With PBEsol, we obtain for trigonal MgZnO$_2$(11$\bar{2}$0) (space group #156) (film thickness 4.9 Å) an electron affinity (EA) of 3.5 eV.
With HSE06, we obtain for c-BN(110) (film thickness 6.4 Å) an electron affinity (EA) of 3.8 eV. When BN (cubic, F-43m) is measured, the electron affinity is -0.3 eV.
Calculations on a free-standing 2D crystal of Ga$_2$TeSe with HSE06@PBE (remark: doubtful) yield an electron affinity (EA) of 3.7 eV.
With HSE06@PBE, we obtain for the (10-10) surface of wurtzite GaP (space group P63mc) (13.2 Å film) an electron affinity (EA) of 3.6 eV. Experimentally, GaP (zincblende, F-43m) has an electron affinity of 3.8 eV (298 K).
Calculations on a free-standing 2D crystal of FeOCl-type HfNCl (1L nanosheet) with HSE03 yield an electron affinity (EA) of 3.7 eV.
With PBE, we obtain for orthorhombic Nb$_2$AsP(010) (space group #44) (film thickness 3.4 Å) an electron affinity (EA) of 4.8 eV.
Calculations on CuPt-ordered Ga$_2$PAs(11$\bar{2}$0) (film thickness 7.8 Å) with LDA yield an electron affinity (EA) of 4.2 eV.
With PBEsol, we obtain for a neutral S vacancy defect in a sheet of SnS$_2$ (36-atom supercell) an electron affinity (EA) of 5.2 eV.
Calculations on a sheet of BiSbTe3 with HSE06 yield an electron affinity (EA) of 4.5 eV.
With PBE, we obtain for a slab cut parallel to the (110) plane of HgTe (film thickness ~14 Å) an electron affinity (EA) of 4.7 eV.
With LDA, we obtain for the (010) surface of SnSiO4 (space group Cmmm) (12.9 Å film) an electron affinity (EA) of 6.1 eV.
With PBE0@PBE, we obtain for the (11-20) surface of CdZnTe2 (space group R3m) (4.5 Å film) an electron affinity (EA) of 2.8 eV.
With HSE06@PBE, we obtain for the (100) face of cassiterite (SnO$_2$) (film thickness 11.9 Å) an electron affinity (EA) of 6.3 eV. Experimentally, SnO2 (P42/mnm) has an electron affinity of 4.3 eV.
Calculations on trigonal HgZnSe$_2$(11$\bar{2}$0) (space group #156) (film thickness 4.1 Å) with PBEsol yield an electron affinity (EA) of 3.8 eV.
With r2SCAN, we obtain for a neutral Ge-on-S antisite in a sheet of GeS (32-atom supercell) an electron affinity (EA) of 4.3 eV.
With PBEsol, we obtain for a sheet of MgSnGe4O6 (remark: doubtful) an electron affinity (EA) of 3.0 eV.
With PBE, we obtain for a free-standing 2D crystal of SnGe$_3$S$_4$ (remark: doubtful) an electron affinity (EA) of 3.4 eV.
With LDA, we obtain for the (11-20) surface of YScAlN3 (space group P3m1) (6.4 Å film) an electron affinity (EA) of 2.4 eV.
Calculations on orthorhombic SnS(010) (space group #62) (film thickness 6.0 Å) with HSE03 yield an electron affinity (EA) of 4.2 eV. When SnS (Pnma) is measured, the electron affinity is 3.65 eV (single crystal, 300 K, XPS and IPES).
Calculations on tetragonal HfTiO$_4$(100) (space group #113) (film thickness 4.7 Å) with AM05 yield an electron affinity (EA) of 3.9 eV.
Calculations on monoclinic Ag$_4$GeCS$_6$(010) (space group #8) (film thickness 11.8 Å) with PBE yield an electron affinity (EA) of 4.7 eV.
With PBEsol+D3, we obtain for rhombohedral Ga$_4$AlSb$_5$(11$\bar{2}$0) (space group #160) (film thickness 4.4 Å) an electron affinity (EA) of 3.7 eV.
Calculations on hexagonal Y$_2$O$_3$(0001) (space group #164) (film thickness 11.6 Å) with HSE06@PBE yield an electron affinity (EA) of 1.7 eV. Experimentally, Y2O3 (Ia-3) has an electron affinity of 1.84 eV.
With LDA, we obtain for a free-standing 2D crystal of 1T-SnSSe (5L) (remark: doubtful) an electron affinity (EA) of 6.3 eV.
With WC, we obtain for rock-salt PbTe(001) (film thickness 6.4 Å) (remark: doubtful: the k-points may have missed a band edge, or a crossing of bands) an electron affinity (EA) of 3.4 eV. In experiments on PbTe (cubic, Fm-3m), the electron affinity is 4.6 eV (298 K).
Calculations on α-quartz GeO$_2$(0001) (film thickness 7.6 Å) with PBEsol yield an electron affinity (EA) of 5.6 eV.
Calculations on rhombohedral Al$_2$CS(11$\bar{2}$0) (space group #160) (film thickness 6.9 Å) with HSE06 yield an electron affinity (EA) of 3.4 eV.
Calculations on the (100) surface of LiC (space group Immm) (7.3 Å film) with optB88-vdW yield an electron affinity (EA) of 2.6 eV.
Calculations on the (010) face of diaspore (HAlO$_2$) (space group #62) (film thickness 5.7 Å) with PBE0@PBE yield an electron affinity (EA) of 2.0 eV.
Calculations on monoclinic Ag$_2$AlGaAs$_2$I$_2$(100) (space group #5) (film thickness 9.2 Å) with HSE06@PBE yield an electron affinity (EA) of 4.1 eV.
With r2SCAN+rVV10, we obtain for a free-standing 2D crystal of rhombohedral In$_2$TeSe (space group #160) (2L) an electron affinity (EA) of 4.3 eV.
Calculations on a sheet of InGaSe2 with r2SCAN yield an electron affinity (EA) of 4.1 eV.